compound; symmetry; system; theory; remark; surface energy γ [J m-2]; experiment
V(0001) slab; #229; 10.6 Å film; PBEsol; -; 2.99; V (bcc, Im-3m): mean surface energy 2.5 J/m²
GdRuSi; P4/nmm; (100) surface, 6.3 Å film; r²SCAN; doubtful: it includes the strain energy of another functional's geometry; 1.70; -
PtSbSe(11-20) slab; #156; 15.5 Å film; HSE06; doubtful: it includes the strain energy of another functional's geometry; 0.70; -
ScAgSe2; P212121; (001) surface, 13.1 Å film; r²SCAN; -; 0.47; -
IrPdSi2(110) slab; #11; 8.8 Å film; PBEsol; -; 2.13; -
TiVAl2(110) slab; #123; 7.7 Å film; HSEsol; doubtful: it includes the strain energy of another functional's geometry; 2.03; -
TaAl(110) slab; #141; 11.1 Å film; PET-OMAD-S (machine-learned potential); -; 2.55; -
BaAgSi; Immm; (100) surface, 6.7 Å film; BLYP; doubtful: it includes the strain energy of another functional's geometry; 0.56; -
Be2ZnSe3(010) slab; #9; 5.6 Å film; HSE06; -; 0.48; -
TaCo4Al3; I4/mmm; (100) surface, 8.2 Å film; HSE06; doubtful: it includes the strain energy of another functional's geometry; 2.11; -
VCrFeSi; F-43m; (110) surface, 4.0 Å film; r²SCAN+SOC; doubtful: it includes the strain energy of another functional's geometry; 2.12; -
AuCu; R-3m; (11-20) surface, 12.7 Å film; r²SCAN+SOC; doubtful: it includes the strain energy of another functional's geometry; 1.29; -